DFT results

With r2SCAN, we obtain for Ti4GeSi7 (space group I212121, orthorhombic) (T = 300 K) a cubic anharmonicity of the forces at classical thermal amplitudes as a percentage of the harmonic term of 15, a percent of heat-carrying phonon scattering due to four-phonon processes of 5 and a tunnelling contribution as a percentage of thermal conductivity of 4.

Calculations on hole transport in AgZn2AlTe4 (space group I-42m, tetragonal) with HSE06 + spin-orbit coupling yield a Seebeck coefficient (1e+18 cm⁻³ doping, 600 K) of 560 μV/K, a Seebeck coefficient (1e+19 cm⁻³ doping, 600 K) of 364 μV/K, a Seebeck coefficient (1e+20 cm⁻³ doping, 600 K) of 184 μV/K and a Seebeck coefficient (1e+21 cm⁻³ doping, 600 K) of 65 μV/K.

With r2SCAN + spin-orbit coupling, we obtain for n-type conduction in LaCuW2O8 (space group P-1, triclinic) (remark: The undoped crystal's own electrons and holes change the coefficient by 10 μV/K or more up to 10¹⁸ per cm³ at 900 K, and the second set's often at heavier doping and lower temperature too. Those values hang on the gap, and on giving electrons and holes the same relaxation time. r2SCAN usually makes a gap too narrow. HSE06 gives these bands a gap of 2.64 eV) a Seebeck coefficient (1e+18 cm⁻³ doping, 600 K) of -741 μV/K, a Seebeck coefficient (1e+19 cm⁻³ doping, 600 K) of -543 μV/K, a Seebeck coefficient (1e+20 cm⁻³ doping, 600 K) of -344 μV/K and a Seebeck coefficient (1e+21 cm⁻³ doping, 600 K) of -138 μV/K.

With r2SCAN+U, we obtain for PrMnGeO5 (space group P-1, triclinic) (T = 300 K) a κ_lat of 5.0 W/(m K), a lattice contribution to thermal conductivity in the isotopically pure limit of 5.0 W/(m K), a lattice thermal conductivity of a polycrystal with 100 nm grains of 3.4 W/(m K), a lattice thermal diffusivity of 2.0 mm²/s, a constant-volume volumetric heat capacity ρc_v of 2.50 MJ/(m³ K) and an anharmonic phonon line width in % of frequency (heat-capacity-weighted average) of 1.9.

Calculations on YRhGa (space group Pnma, orthorhombic) with r2SCAN yield a superconducting pairing gap of 0.24 meV, a relative spread of the superconducting gap of 43 %, a λL of 67 nm, a superconducting coherence length of 220 nm, an electronic heat capacity coefficient renormalised by electron-phonon coupling of 6.5 mJ/(K² mol of formula units) and a spin-summed Fermi-level DOS of 0.58 per eV per atom.

With r2SCAN+U, we obtain for BiNiSbO6 (space group P42nm, tetragonal) a vibrational free energy F_vib at T = 50 K of 68 meV per atom, a vibrational free energy F_vib at T = 100 K of 66 meV per atom, a vibrational free energy F_vib at T = 200 K of 58 meV per atom, a vibrational free energy F_vib at T = 298 K of 42 meV per atom, a vibrational free energy F_vib at T = 600 K of -42 meV per atom and a vibrational free energy F_vib at T = 1000 K of -209 meV per atom.

With r2SCAN+U, we obtain for NiSeO4 (space group Cmcm, orthorhombic) (remark: without LO-TO splitting) a maximum zone-center phonon frequency (no LO-TO splitting) of 939 cm-1.

With r2SCAN, we obtain for Y3GaS6 (space group Cmc21, orthorhombic) a mean vibrational wavenumber of the Y sublattice of 143 cm-1, a mean vibrational wavenumber of the Ga sublattice of 183 cm-1 and a mean vibrational wavenumber of the S sublattice of 241 cm-1.